| Crystal | Symmetry | Method | Result |
|---|---|---|---|
| InGeSe3 | No. 162 | hybrid DFT (HSE06) | complexity factor of the holes in HSE06 6.8; hole mass in HSE06, in the lightest direction 0.40 mₑ; hole mass in HSE06, in the heaviest direction 1.95 mₑ; least vertical distance from the holes' band to the next, near its edge, in HSE06 0.13 eV; assured complexity factor of the holes in HSE06 6.8; assured density-of-states mass of the holes in HSE06 3.04 mₑ |
| CsLuS2 (cesium lutetium sulfide) | No. 194 | DFT (r2SCAN) | shear modulus 29 GPa; Young's modulus 73 GPa |